Simulation summary

Formula  Space group  System  Theory  Remark  E_surf [J/m2]
orthorhombic ScAsTe  Pnma, orthorhombic  (010) slab, film 3.9 angstroms in thickness  WC  doubtful: it includes the strain energy of another functional's geometry  0.80
orthorhombic Au3AgSn2  Cmcm, orthorhombic  (010) slab, film 7.6 angstroms in thickness  HSE12s  doubtful: it includes the strain energy of another functional's geometry  0.66
tetragonal Ti8Zn  I4/mmm, tetragonal  (001) slab, film 3.9 angstroms in thickness  PBEsol  -  1.72
cubic BaSrPt  F-43m, cubic  (110) slab, film 5.3 angstroms in thickness  HSE06  doubtful: it includes the strain energy of another functional's geometry  0.41
tetragonal CaLa2O2  I4/mmm, tetragonal  (101) slab, film 12.0 angstroms in thickness  HSE06  doubtful: it includes the strain energy of another functional's geometry  0.58
arsenopyrite-type IrN2  -  (010) slab, film 9.8 angstroms in thickness  PBEsol  -  2.61
InAuAs2  C2/m  (010) surface, 3.7 Å film  r²SCAN+SOC  doubtful: it includes the strain energy of another functional's geometry  0.51
rhombohedral ZnHfN2  R-3m, rhombohedral  (11-20) slab, film 13.2 angstroms in thickness  PBEsol  -  1.36
monoclinic MnAsSe  P2_1/c, monoclinic  (001) slab, film 8.0 angstroms in thickness  PBEsol  -  0.85
BaPdIn  C2/m  (010) surface, 9.5 Å film  PET-OMat-S (machine-learned potential)  -  0.63
Sc2IrAl  P4/mmm  (110) surface, 11.6 Å film  PBEsol  -  1.55
rhombohedral BaNi2Ge  R-3m, rhombohedral  (11-20) slab, film 8.2 angstroms in thickness  PBEsol  -  1.09
orthorhombic Cu2CdSiS2Se2  Fmm2, orthorhombic  (110) slab, film 8.3 angstroms in thickness  MACE-MPA-0 (machine-learned potential)  -  0.51
monoclinic SrSnS2  Cm, monoclinic  (010) slab, film 11.7 angstroms in thickness  PBEsol  -  0.27
tetragonal CaY2Au3  P4/mmm, tetragonal  (101) slab, film 10.1 angstroms in thickness  r²SCAN+SOC  -  1.22
RbPS3  Immm  (110) surface, 21.4 Å film  r2SCAN  -  0.09